AlN (aluminium nitride), Mg substitutional on Al complexed with an Y substitutional on Al, charge 0, spin 1/2, about Cs symmetry, nucleus: Y with 5 N at 2.14 to 2.81 Å, part of the defect, 2.17 Å from the atom with the most spin
functional: DD-PBE0 on HSE06 geometries
remark: the isotropic part lacks core polarization
isotropic ⁸⁹Y hyperfine coupling a: -23.0 MHz
axial ⁸⁹Y hyperfine coupling b (A∥ = a + 2b): -13.2 MHz

cubic yttrium sesquioxide, Ca substitutional on Y complexed with an O vacancy, charge 0, spin 1/2, on the Y site with 6 O at a mean 2.28 Å, about C1 symmetry, nucleus: Y with 5 O at 2.22 to 2.30 Å, with the most spin
functional: DD-PBE0 on HSE06 geometries
remark: the isotropic part lacks core polarization
isotropic ⁸⁹Y hyperfine coupling a: -69.3 MHz
axial ⁸⁹Y hyperfine coupling b (A∥ = a + 2b): -6.56 MHz

hafnon (hafnium(IV) silicate), N substitutional on O complexed with an Y substitutional on Hf, charge 0, spin 1, about Cs symmetry, nucleus: Y with 7 O at 2.19 to 2.38 Å and 1 N at 2.68 Å, part of the defect, 2.68 Å from the atom with the most spin
functional: hybrid DFT (HSE06)
remark: the isotropic part lacks core polarization
isotropic ⁸⁹Y hyperfine coupling a: 0.57 MHz
axial ⁸⁹Y hyperfine coupling b (A∥ = a + 2b): -1.22 MHz

HfZrO4 (space group Pc), Y on Zr's site next to a vacancy of O, polar orthorhombic phase, Hf and Zr in alternate (001) planes, charge 0, spin 1/2, on the O site with 1 Hf and 2 Zr at a mean 2.11 Å, about C1 symmetry, nucleus: Y with 7 O at 2.20 to 3.00 Å, part of the defect, 3.82 Å from the atom with the most spin
functional: r²SCAN on HSE06 geometries
remark: the isotropic part lacks core polarization
isotropic ⁸⁹Y hyperfine coupling a: -75.0 MHz
axial ⁸⁹Y hyperfine coupling b (A∥ = a + 2b): -6.80 MHz